reduced-density amorphous InGaZnO4 (ρ = 4.75 g cm⁻³), O atom (bonded to 1 In, 1 Ga and 1 Zn at 1.84 to 2.12 Å), non-defective cell, melt-quench realization 8 / r2SCAN with semicore states (remark: such values missed their lab check; a learned potential made the glass) / quadrupole coupling C_Q of ¹⁷O: -4.16 MHz